Within vdW-DF3-opt1, K2SiP2 (Ibam) is found to have a formation energy of -0.5 eV per atom.
Cu_Pd in YPt5Pd2 (Pbam) (1/8 substitution) was studied in r2SCAN+SOC (remark: doubtful: it includes the strain energy of another functional's geometry), where its substitution energy equals 0.1 eV.
Within DD-RSH-CAM, neutral v_Se in NaZnSeH (R-3m) (32 atoms per supercell) is found to have a calculated widest gap near the Fermi level of 2.167 eV and a calculated gap between filled and empty levels of 2.167 eV.
Sb_P (site 2 of 2) in Ta5As2P3 (P-6m2) (1/9 substitution) was studied in r²SCAN, where its lattice constant a equals 3.374 Å, its lattice constant c equals 16.99 Å, its mean distance from the doped site to its 6 nearest neighbours equals 2.690 Å and its change in volume per atom equals 2.174 %.
Within r²SCAN, a (100)-oriented CaPdCd surface (Pnma) (d_slab = 10.8 Å) is found to have a work function of 4.0 eV.
CaZnO2 (Pnma) was studied in HSE06, where its calculated widest gap near the Fermi level equals 3.749 eV and its calculated gap between filled and empty levels equals 3.749 eV.
a (100)-oriented SrAu2ZnSn surface (I-4m2) (d_slab = 4.4 Å) was studied in HISS (remark: doubtful: it includes the strain energy of another functional's geometry), where its surface energy equals 0.9 J/m².
a (010)-oriented scandium orthovanadate surface (P2/c) (d_slab = 10.4 Å) was studied in r2SCAN+rVV10, where its ionization potential equals 8.0 eV.
Within PBEsol, a (110)-oriented MgPtCuIn surface (F-43m) (d_slab = 6.7 Å) is found to have a surface energy of 1.1 J/m².
Within r²SCAN, a (110)-oriented Hf2Zn2Ga surface (Cmmm) (d_slab = 4.0 Å) is found to have a mean distance to the nearest neighbour of 2.737 Å, a distance between the film's outermost nuclei of 3.135 Å and a shortest distance between two atoms of 2.706 Å.
Within PBEsol, a (0001)-oriented TaRh3 surface (P6_3/mmc) (d_slab = 19.9 Å) is found to have a density of states within about 0.2 eV of the Fermi level of 0.713 states/eV per atom.
Within PBEsol, a neutral Zn vacancy in Y2ZnAl3 (Fmmm) (36-atom cell, from the pure elements) (remark: doubtful) is found to have a formation energy of 1.8 eV.
Neutral v_Ge in Sn2GeSi (P-3m1) (32 atoms per supercell) was studied in r²SCAN, where its density of states within about 0.4 eV of the Fermi level equals 0.259 states/eV per atom.
Sr3Ag9In2 (C2/m) was studied in HSE06, where its density of states within about 0.4 eV of the Fermi level equals 0.373 states/eV per atom.
Within HSE06, a (101)-oriented Sc5RhGa4 surface (P4/mmm) (d_slab = 12.9 Å) (remark: doubtful) is found to have a density of states within about 0.2 eV of the Fermi level of 0.325 states/eV per atom.
Within HSE06, Bi_Ta (next to 4 Ta and 12 V) in HfTa3V8 (P3m1) (16.7% Bi doping) is found to have a density of states within about 0.4 eV of the Fermi level of 0.802 states/eV per atom.
Within r²SCAN, neutral Ge_Mo in Nb3Mo3SnGe (R3) (32-site supercell, all Δμ = 0 relative to the elemental phases) is found to have a formation energy of 1.6 eV.
Within OFR2, neutral As_Se in La4BiAs2Se (P2/m) (32-site supercell, all Δμ = 0 relative to the elemental phases) (remark: doubtful: it includes the strain energy of another functional's geometry) is found to have a formation energy of 1.0 eV.
Within HSE06, neutral v_C (next to 1 Hf and 5 Ti) in HfTi3C2Si2 (Pm) (32-site supercell, all Δμ = 0 relative to the elemental phases) (remark: doubtful: it includes the strain energy of another functional's geometry) is found to have a formation energy of 2.8 eV.
Within HSE12s, a (100)-oriented α-VIr surface (d_slab = 5.8 Å) is found to have a work function of 4.5 eV.
Hf substituting for Ti in TiTa6W (Pm-3) (1 in 4) was studied in r2SCAN+rVV10, where its density of states within about 0.4 eV of the Fermi level equals 0.898 states/eV per atom.
Within r²SCAN, Mg2GePbP4 (I-4) is found to have an elastic constant C44 of 41.65 GPa, a Poisson's ratio (Hill average) of 0.294, a longitudinal speed of sound in a polycrystal of 5.128 km/s, a transverse speed of sound in a polycrystal of 2.768 km/s and an elastic Debye temperature of 318.3 K.
A neutral In vacancy (site 1 of 4) in In4Ga2P5As (Pm) (24-atom cell) was studied in r²SCAN, where its net spin moment of the cell equals 1.066 μB and its largest spin moment on one atom equals 0.446 μB.
Mo_Fe in iron monoboride (Cmcm) (1/12 substitution) was studied in N12, where its density of states within about 0.4 eV of the Fermi level equals 0.774 states/eV per atom, its spin polarisation near the Fermi level equals -41.60 %, its net spin moment of the cell equals 16.43 μB and its largest spin moment on one atom equals 1.642 μB.
A neutral Li interstitial in CsCrVCl6 (P312) (27-atom cell, from the pure elements) was studied in SCAN+rVV10 (remark: doubtful: it includes the strain energy of another functional's geometry), where its formation energy equals -1.8 eV.
Cu_Ta in double perovskite strontium aluminum tantalate (1/4 substitution) was studied in HSE06, where its calculated widest gap near the Fermi level equals 3.968 eV and its calculated gap between filled and empty levels equals 1.149 eV.
Sb substituting for Pd in MoSi2-type Ti2Pd (I4/mmm) (1 in 9) was studied in PBEsol, where its density of states within about 0.4 eV of the Fermi level equals 0.871 states/eV per atom.
Neutral Ti_Al (site 1 of 3) in TiCu2Al3 (Pm) (24-site supercell, all Δμ = 0 relative to the elemental phases) was studied in PBEsol, where its formation energy equals 0.3 eV.
Neutral v_Nb (next to 13 Nb and 1 Rh) in Nb8Rh (I4/mmm) (27 atoms per supercell) was studied in HSE06, where its density of states within about 0.4 eV of the Fermi level equals 0.718 states/eV per atom.
Rh_Si in beta-trisilicon tetranitride (1/18 substitution) was studied in MS-B86bl, where its calculated widest gap near the Fermi level equals 1.966 eV and its calculated gap between filled and empty levels equals 0.657 eV. As measured, undoped Si3N4 (amorphous) has a band gap of 5.0 eV (approximate value).
Y4Po3Te (Pm-3m) was studied in rev-vdW-DF2, where its bulk modulus equals 59 GPa.
CoNiGe (P-62m) was studied in r²SCAN, where its density of states within about 0.2 eV of the Fermi level equals 0.880 states/eV per atom.